According to r2SCAN+rVV10 shifted to the HSE06 gap, RbLaTiSe4 (P21/m) has an index of refraction at 589 nm for light polarized perpendicular to the ab-plane of 2.52, a RI at 589 nm (along b) of 2.69 and a real part of the refractive index for E ∥ a at 589 nm of 2.73.